Within r2SCAN+rVV10, the reaction AlCH3(g) → AlCH3* (adsorption of a growth species) on pristine GaN(112̄0) (cell area 1.14 nm²) is found to have a shortest bond from the adsorbed Al to the surface's N of 1.88 Å, a shortest bond from the adsorbed Al to the surface's Ga of 2.54 Å and a shortest bond from the adsorbed C to the surface's Ga of 2.21 Å.